Calculated properties

ωB97M-V//PBE0-D3(BJ) run on the gas-phase reaction Mo(C6H6)(CO)3 → Mo(CO)3 + C6H6 (remark: not checked against measurements) finished: heat of reaction, ΔH, at 298 K = 260.1 kJ/mol
transition-state theory on r²SCAN+rVV10 run on Si(100)-(2×1), with one H on each dimer atom, reaction Si-H* + Hf(MeCp)2Me2 → Si-Hf(MeCp)2Me* + CH4 (Hf(MeCp)2Me2 = dimethylbis(methylcyclopentadienyl)hafnium), 1.18 nm² cell, gas at 10 Pa (remark: this method missed its lab check on sticking probabilities; crowded by its periodic images) finished: kB T² d ln k/dT for the reaction from the adsorbed state at 250 °C = 1.04 eV, log10(ν / s⁻¹) of the reaction out of the adsorbed state at 250 °C = 11.8, log10 of the rate constant from the adsorbed state in s⁻¹ at 250 °C = 1.7
PBE0-D3(BJ)//ωB97X-D3(BJ) run on the gas-phase dissociative ionization e⁻ + HfCl3(NH3) → HfCl2(NH3) + Cl⁺ + 2 e⁻ (remark: not checked against measurements) finished: thermodynamic threshold energy at 0 K = 18.34 eV
r²SCAN+rVV10 run on bond-switch-generated a-SiO2 of normal density, one NH3 molecule, static structure, most stable location in one simulation box, center-to-nearest-atom distance in undisturbed glass: 2.31 Å, shortest contact: N···Si 2.05 Å (remark: the glass is a bond-switching model) finished: highest harmonic eigenfrequency of the guest with the glass immobilised = 3530 cm-1, 2nd highest harmonic frequency from the guest-only partial Hessian = 3510 cm-1, harmonic wavenumber ν̃ of the 3rd highest guest mode in a rigid glass matrix = 3400 cm-1, 4th highest harmonic frequency from the guest-only partial Hessian = 1630 cm-1, 5th highest harmonic frequency from the guest-only partial Hessian = 1620 cm-1, 6th highest harmonic frequency from the guest-only partial Hessian = 1280 cm-1